Computed values

Q: What does HSE12s give for La₃Pt₂Ge₄ (0 1 0) (space group No. 12) (t_film = 6.5 Å)?
A: The work function is 3.80 eV.

Task: estimate the MS1 result for WInO₄ (0 0 1) (space group No. 14) (t_film = 8.0 Å).
Answer: work function 6.11 eV

Q: What does DFT (r2SCAN) give for the (001) surface of Ti5Ni6Al (space group Immm) (17.9 Å film)?
A: The work function is 4.04 eV.

Task: estimate the hybrid DFT (HSE06) result for ScRuCoP₂ (1 0 0) (space group No. 119) (t_film = 7.6 Å).
Answer: work function 4.43 eV

Task: estimate the DFT-PBEsol result for NbGa (0 0 1) (space group No. 141) (t_film = 19.7 Å).
Answer: work function 4.06 eV

Q: What does hybrid DFT (HSE06) give for ScAu₃ (1 0 0) (space group No. 59) (t_film = 9.6 Å)?
A: The work function is 4.45 eV.

Task: estimate the optB88-vdW result for a (110) film of RuNi2Cu2Al5 (about 8 Å thick (on the ordered crystal's own axes), with Ti for the outermost Al).
Answer: work function 4.45 eV

Q: What does DFT (r2SCAN) give for Ti₂Rh₄Ni₂B (1 0 1) (space group No. 139) (t_film = 17.7 Å)?
A: The work function is 5.25 eV.

Q: What does DFT-PBEsol give for Sc₄ZrNi₅ (1 1 0) (space group No. 123) (t_film = 4.4 Å)?
A: The work function is 3.33 eV.

Q: What does DFT (r2SCAN) give for Nb₂Co₃Ge (101̄0) (space group No. 194) (t_film = 12.6 Å)?
A: The work function is 4.29 eV.

Task: estimate the DFT (r2SCAN) result for Ba₂Ca₃Ag₂ (1 1 0) (space group No. 12) (t_film = 8.4 Å).
Answer: work function 2.52 eV

Q: What does DFT-PBEsol give for a slab model of the (110) surface of MgIr₈ (roughly 12 Å in thickness, a {100} face of the cubic parent, outermost iridium substituted with ruthenium)?
A: The work function is 5.03 eV.

Q: What does hybrid DFT (HSE06) give for KSrSb (101̄0) (space group No. 194) (t_film = 5.0 Å)?
A: The work function is 3.44 eV.

Q: What does DFT (r2SCAN) give for MgZrCo (0 0 1) (space group No. 63) (t_film = 11.9 Å)?
A: The work function is 3.70 eV.

Task: estimate the DFT (r2SCAN) result for a slab model of the (100) surface of Fe₃Pt (roughly 7 angstroms thick).
Answer: work function 4.61 eV

Q: What does mBEEF give for Ti₂RuB₂ (1 0 0) (space group No. 127) (t_film = 11.6 Å)?
A: The work function is 3.85 eV.